Computed values

Task: estimate the r²SCAN+rVV10 result for the reaction Zr(HCOO)3* + F* + HCOOH(g) → Zr(HCOO)4* + HF(g) at a top Zr atom (originally bonded to 6 F; already out on the surface, 6.4 Å from its lattice site) on fluorinated monoclinic ZrO₂(1̄11) surface at a F coverage of 18.0 nm⁻² (in a rebuilt form of the surface, 1.33 nm² cell) (remark: not checked against measurements; includes a rearrangement of the surface; the last uptake includes an O atom's return to its site; the surface has many rebuilt forms, and lower ones may exist; the surface is metastable, as it has a lower form).
Answer: reaction energy of the ligand's uptake -0.11 eV